Computed values

| compound | space group | functional | result |
|---|---|---|---|
| Ba4Ca2Si3O9(CN2)3 | C2/c | PBE0 | calculated E_g (direct) 5.57 eV; calculated E_g^SOC 5.45 eV; mass per unit volume 3.59 g/cm3; energy above the convex hull of competing phases 24 meV atom⁻¹ |
| MgCdSi2P4 | Pc, #7 | HSEsol | calculated E_g (direct) 2.46 eV; calculated E_g^SOC 2.40 eV; mass per unit volume 3.17 g/cm3; energy above the convex hull of competing phases 1 meV atom⁻¹ |
| Hg3V2O6 | C2/m, #12 | r²SCAN | calculated E_g (direct) 1.78 eV |
| Ga2Al4O9 | P-3c1, #165 | HSE06 | calculated E_g (direct) 6.72 eV; calculated E_g^SOC 6.66 eV; mass per unit volume 4.90 g/cm3; energy above the convex hull of competing phases 18 meV atom⁻¹ |
| Ca3HgTi4O12 | P42mc | r2SCANh | calculated E_g (direct) 2.83 eV; calculated E_g^SOC 2.78 eV; mass per unit volume 5.25 g/cm3; energy above the convex hull of competing phases 19 meV atom⁻¹ |
| B6As2P | Fddd, #70 | HSE06 | calculated E_g (direct) 2.03 eV |
| Pb2HfSe4 | Pbam, #55 | HSE06 | calculated E_g (direct) 1.58 eV |
| Se9S | P3121, #152 | HSE06 | calculated E_g (direct) 1.87 eV |